Computed values

Formula  Symmetry  System  Theory  Electronic density of states near the Fermi level (within about 0.4 eV) [states/eV per atom]
ZrV9Mo2Si4  P1, #1  close pair  GGA-PBEsol  1.071
Ca4Pt3Ag  R-3m, #166  -  N12  0.317